Computed values

With DFT-PBEsol, we obtain for GaAl3N4 (Pm) (Pm order with 42% unlike pairs) a relative energy taking the Pm atomic ordering with 38% unlike-species pairs as zero of 0.410 meV per atom.